DFT results

SiO2 on Si3N4, Si atom (bonded to 1 O at 1.62 Å and 3 N at 1.75 to 1.77 Å; 3.6 Å from the defect's centre; 1.6 Å into the amorphous Si3N4 from the interface) at an N vacancy with added Cl (charge 0; 1.9 Å into the amorphous SiO2 from the interface) in a stack by HSE06 ΔSCF (remark: atoms' shifts narrowly missed their lab check; one small model of the interface; atoms move off their sites; the frozen core made Si's shifts 12% too large in test molecules) => defect-induced shift in the Si 2p binding energy of the same atom 0.26 eV
ZrO2/SiO2 (IL)/Si(001), Si atom (bonded to 1 H at 1.60 Å and 3 Si at 2.33 to 2.35 Å; bonded to the added H; 6.9 Å into the Si from the Si/SiO2 interface at the channel's lower face) at interstitial H (charge +1; 7.8 Å into the Si from the Si/SiO2 interface at the channel's lower face) in a stack by HSE06 ΔSCF (remark: atoms' shifts narrowly missed their lab check; one small model of the interface; the frozen core made Si's shifts 12% too large in test molecules) => defect-induced shift in the Si 2p binding energy of the same atom 1.04 eV
nitrided SiO2 on the (0001) and (000-1) faces of 4H-SiC, Si atom (bonded to 2 O at 1.64 to 1.66 Å, 1 C at 2.00 Å and 1 Si at 2.53 Å; 1.4 Å from the defect's centre; 1.3 Å into the amorphous SiO2 from the interface at the C face (000-1) of 4H-SiC) at an O vacancy (charge 0; 1.5 Å into the amorphous SiO2 from the interface at the C face (000-1) of 4H-SiC) in a stack by PBEsol ΔSCF on HSE06 geometries (remark: atoms' shifts narrowly missed their lab check; one small model of the interface; the frozen core made Si's shifts 12% too large in test molecules) => defect-induced shift in the Si 2p binding energy of the same atom -0.64 eV, initial-state part of the defect-induced Si 2p BE shift (same atom, with vs. without the defect) -0.13 eV, Si 2p chemical shift due to final-state effects, relative to the same atom in the defect-free system -0.51 eV
SiO2 on Si0.5Ge0.5(001) strained to Si, Si atom (bonded to 1 H at 1.46 Å and 3 O at 1.62 to 1.64 Å; bonded to the added H; 2.0 Å into the amorphous SiO2 from the interface) at interstitial H (charge 0; spin moment 1 μB; 1.8 Å into the amorphous SiO2 from the interface) in a stack by HSE06 ΔSCF (remark: atoms' shifts narrowly missed their lab check; one small model of the interface; the alloy is an ordered stand-in; the mean of any spin-split line; the frozen core made Si's shifts 12% too large in test molecules; includes this model's interface dipole) => Si 2p core-level shift relative to the mean binding energy inside defect-free Si0.5Ge0.5 3.27 eV
HfO2/SiO2 on s-Si0.5Ge0.5(001) (pseudomorphic to Si), Si atom (bonded to 1 O at 1.68 Å, 2 Si at 2.39 to 2.48 Å and 1 Ge at 2.47 Å; 1.3 Å from the defect's centre; 0.3 Å into the Si0.5Ge0.5 from the Si0.5Ge0.5/SiO2 interface at the channel's upper face) at an O vacancy (charge 0; 0.1 Å into the amorphous SiO2 from the Si0.5Ge0.5/SiO2 interface at the channel's upper face) in a stack by PBEsol ΔSCF on HSE06 geometries (remark: atoms' shifts narrowly missed their lab check; one small model of the interface; the alloy is an ordered stand-in; the frozen core made Si's shifts 12% too large in test molecules) => Si 2p core-level shift relative to the mean binding energy inside defect-free Si0.5Ge0.5 1.13 eV, initial-state contribution to the Si 2p core-level shift relative to the mean line position inside defect-free Si0.5Ge0.5 0.91 eV, final-state contribution to the Si 2p binding-energy shift relative to the mean line inside defect-free Si0.5Ge0.5 0.22 eV
hafnon (hafnium(IV) silicate), H–vacancy complex (H_i–V_O), charge -1, atom: Si with 3 O at 1.68 to 1.71 Å, 1.4 Å from the defect by PBEsol ΔSCF on r2SCAN geometries (remark: such values missed their lab check; the frozen core may make Si's shifts 10 to 20% too large) => binding-energy shift of the Si 2p photoemission peak from its position in the defect-free material -1.68 eV
model 3 of the SiO2/Si(001) interface, Si atom (bonded to 3 Si at 2.35 to 2.46 Å; 2.4 Å from the defect's centre; 2.5 Å into the Si from the interface) at a Si vacancy with added 2 H (charge 0; 3.4 Å into the Si from the interface) in a stack by r2SCAN ΔSCF on HSE06 geometries (remark: atoms' shifts narrowly missed their lab check; one small model of the interface; the frozen core made Si's shifts 12% too large in test molecules) => Si 2p binding energy minus its mean over interior atoms of the silicon without the defect -0.06 eV
Si3N4 on Si(001), Si atom (bonded to 4 Si at 2.32 to 2.37 Å; 3.2 Å from the defect's centre; 7.9 Å into the Si from the other interface) at interstitial H (charge +1; 8.3 Å into the Si from the interface) in a stack by HSE06 ΔSCF (remark: atoms' shifts narrowly missed their lab check; one small model of the interface; the frozen core made Si's shifts 12% too large in test molecules) => Si 2p binding energy minus its mean over interior atoms of the silicon without the defect 0.41 eV
4H-SiC (space group P63mc), vanadium (V, which isn't a vacancy) on Si's site, 4H polytype, charge +1, on the Si site with 4 C at 1.89 to 1.90 Å, atom: Si with 4 C at 1.87 to 1.91 Å, 3.1 Å from the defect by PBEsol ΔSCF on r2SCAN geometries (remark: such values missed their lab check; the frozen core may make Si's shifts 10 to 20% too large) => ΔE_B(Si 2p) relative to the same site in the perfect lattice 0.46 eV, Si 2p BE shift referenced to the mean over Si sites in the pristine host 0.44 eV
amorphous InGaZnO4 capped with amorphous SiO2 (model no. 2), Si atom (bonded to 1 F at 1.57 Å and 3 O at 1.61 to 1.64 Å; bonded to the added F; 5.8 Å into the amorphous SiO2 from the other interface) at an O vacancy with added 2 F (charge 0; 5.3 Å into the amorphous SiO2 from the interface) in a stack by HSE06 ΔSCF (remark: atoms' shifts narrowly missed their lab check; one small model of the interface; the frozen core made Si's shifts 12% too large in test molecules) => defect-induced shift in the Si 2p binding energy of the same atom 0.20 eV
HfO2/SiO2 (IL)/Si(001), Si atom (bonded to 2 O at 1.63 to 1.64 Å and 2 Si at 2.37 to 2.44 Å; 4.6 Å from the defect's centre; 0.2 Å into the Si from the Si/SiO2 interface at the channel's upper face) at interstitial H (charge +1; 0.9 Å into the Si from the Si/SiO2 interface at the channel's upper face) in a stack by PBEsol ΔSCF on HSE06 geometries (remark: atoms' shifts narrowly missed their lab check; one small model of the interface; the frozen core made Si's shifts 12% too large in test molecules) => defect-induced shift in the Si 2p binding energy of the same atom 0.20 eV, initial-state part of the defect-induced Si 2p BE shift (same atom, with vs. without the defect) 0.24 eV, Si 2p chemical shift due to final-state effects, relative to the same atom in the defect-free system -0.04 eV
zinc-blende indium monophosphide, Si–C complex (Si_In–C_P), charge 0, atom: Si with 1 C at 1.87 Å and 3 P at 2.35 Å, part of the defect by PBEsol ΔSCF on r2SCAN geometries (remark: such values missed their lab check; one k-point can split like atoms by about 0.3 eV; the frozen core may make Si's shifts 10 to 20% too large) => Si 2p core-level shift with respect to Si_In in the +1 charge state -0.38 eV
Hf0.5Zr0.5O2/SiO2 (IL)/Si(001), Si atom (bonded to 3 O at 1.69 to 1.78 Å and 1 Zr at 3.26 Å; 1.3 Å from the defect's centre; 0.7 Å into the amorphous SiO2 from the SiO2/Hf0.5Zr0.5O2 interface nearest the channel's lower face) at an O vacancy (charge 0; 0.1 Å into the amorphous Hf0.5Zr0.5O2 from the SiO2/Hf0.5Zr0.5O2 interface nearest the channel's lower face) in a stack by r2SCAN ΔSCF on HSE06 geometries (remark: atoms' shifts narrowly missed their lab check; one small model of the interface; a final state kept from drawing electrons into an empty level; the frozen core made Si's shifts 12% too large in test molecules) => defect-induced shift in the Si 2p binding energy of the same atom -1.26 eV
Si0.5Ge0.5 grown pseudomorphically on Si(001), Si atom (bonded to 2 Si at 2.36 to 2.48 Å and 1 Ge at 2.39 Å; 2.1 Å from the defect's centre; 6.3 Å into the Si0.5Ge0.5 from the interface) at a Si vacancy (charge 0; 7.7 Å into the Si0.5Ge0.5 from the interface) in a stack by r2SCAN ΔSCF on HSE06 geometries (remark: atoms' shifts narrowly missed their lab check; one small model of the interface; the frozen core made Si's shifts 12% too large in test molecules) => defect-induced shift in the Si 2p binding energy of the same atom 0.01 eV
orthorhombic Hf0.5Zr0.5O2(100) on amorphous SiO2, Si atom (bonded to 3 O at 1.63 to 1.70 Å and 1 Al at 2.53 Å; bonded to the added Al; at the interface) at an O vacancy with 2 Al in place of Hf and Zr beside it (charge -2; 1.0 Å into the orthorhombic Hf0.5Zr0.5O2 from the interface) in a stack by r2SCAN ΔSCF on HSE06 geometries (remark: atoms' shifts narrowly missed their lab check; one small model of the interface; the alloy is an ordered stand-in; the frozen core made Si's shifts 12% too large in test molecules) => ΔBE(Si 2p) vs. the interior mean of defect-free amorphous SiO2 -2.16 eV
SiO2/Si0.75Ge0.25(001) strained to Si, Si atom (bonded to 3 Si at 2.32 to 2.37 Å and 1 Ge at 2.41 Å; 3.9 Å from the defect's centre; 6.3 Å into the Si0.75Ge0.25 from the interface) at a Ge vacancy (charge -2; 6.3 Å into the Si0.75Ge0.25 from the interface) in a stack by r2SCAN ΔSCF on HSE06 geometries (remark: atoms' shifts narrowly missed their lab check; one small model of the interface; the alloy is an ordered stand-in; the frozen core made Si's shifts 12% too large in test molecules) => defect-induced shift in the Si 2p binding energy of the same atom -0.82 eV